Simulation summary

* gaseous Ni(CH3C(O)O)Cl: r2SCAN-D4//ωB97X-D3(BJ) (remark: the singlet is spin-contaminated, so the true gap may be twice this) energy of the singlet relative to the triplet 39.8 kJ/mol